DFT results

r²SCAN gives the (11-20) intermetallic AgCu surface (R-3m, No. 166) (8.3 Å film) a mean nearest-neighbour (NN) spacing of 2.590 Å, a slab thickness between the outermost nuclei of 7.051 Å and a minimum nearest-neighbour distance of 2.491 Å.
GGA-PBE predicts that the (010) facet of chromium antimonide CrSb2 (Pnnm, No. 58) (13.8 Å film) (remark: not the ground state) has a mean nearest-neighbour (NN) spacing of 2.731 Å, a slab thickness between the outermost nuclei of 12.71 Å and a minimum nearest-neighbour distance of 2.694 Å.
GGA-PBE gives the (010) PtTiSiGe surface (Pmc21, No. 26) (19.6 Å film) a mean nearest-neighbour (NN) spacing of 2.511 Å, a slab thickness between the outermost nuclei of 18.03 Å and a minimum nearest-neighbour distance of 2.369 Å.
GGA-PBEsol predicts that the (010) facet of lithium tantalum oxide LiTaO3 (Cmcm, No. 63) (15.0 Å film) has a mean nearest-neighbour (NN) spacing of 1.878 Å, a slab thickness between the outermost nuclei of 13.54 Å and a minimum nearest-neighbour distance of 1.784 Å.